Calculated properties

crystal, symmetry, case, theory, quadrupole coupling eQVzz/h of ²⁷Al [MHz], net spin on the atom (in its Voronoi cell) [electrons]
corundum (aluminum oxide), -, "C_O–Cu_i pair, charge +1, spin 1, about C1 symmetry, nucleus: Al with 5 O at 1.84 to 2.10 Å and 1 C at 1.97 Å, 1.97 Å from the atom with the most spin", r2SCAN on HSE06 geometries, -9.68, 0.029
wurtzite aluminum nitride, No. 186, "Y_Al–V_Al pair, charge -1, spin 1, about Cs symmetry, nucleus: Al with 4 N at 1.78 to 1.92 Å, 3.14 Å from the atom with the most spin, mean of 2 alike", r2SCAN on HSE06 geometries, -6.49, 0.001